Ti₂MoZr₆N₃ [C2/m, monoclinic], -1% axial strain in the [010] direction
functional: r2SCAN+rVV10
density of states within about 0.4 eV of the Fermi energy: 0.689 states/eV per atom
E_strain: 0.821 meV per atom
uniaxial normal stress (compression negative): -1.402 GPa

In4NSb3 [Pmm2]
functional: LDA
density of states within about 0.4 eV of the Fermi energy: 0.203 states/eV per atom

Ca₂In₄Si₃Ge [Cm, monoclinic]
functional: PBEsol
density of states within about 0.4 eV of the Fermi energy: 0.178 states/eV per atom
G_VRH: 28.45 GPa
Hill-averaged Young's modulus: 72.28 GPa
maximum zone-centre phonon frequency ω_max of the modelled cell: 296.7 cm⁻¹
ΔE_mix vs. P3̄m1 CaIn₂Ge₂ and P3̄m1 CaIn₂Si₂: 0.378 meV per atom
VRH Poisson's ratio: 0.270

HfZr₃Ge₄ [Cm, monoclinic]
functional: PBEsol
density of states within about 0.4 eV of the Fermi energy: 0.365 states/eV per atom
maximum zone-centre phonon frequency ω_max of the modelled cell: 267.4 cm⁻¹
ΔE_mix vs. Cmcm ZrGe and Cmcm HfGe: 0.167 meV per atom

Y₂AgPt₅P₂ [I4mm, tetragonal]
functional: r2SCAN
density of states within about 0.4 eV of the Fermi energy: 0.445 states/eV per atom
maximum zone-centre phonon frequency ω_max of the modelled cell: 423.2 cm⁻¹
ΔE_mix vs. P4mm YPt₃P and P4mm YAg₃P: 64.01 meV per atom

La₂SbSe [C2/m, monoclinic]
functional: r2SCAN+SOC
density of states within about 0.4 eV of the Fermi energy: 0.450 states/eV per atom

ZrTiGe [P4/nmm, tetragonal]
functional: LDA
density of states within about 0.4 eV of the Fermi energy: 0.841 states/eV per atom

In₃Al₃N₅As [P3m1, trigonal]
functional: r2SCAN
density of states within about 0.4 eV of the Fermi energy: 0.121 states/eV per atom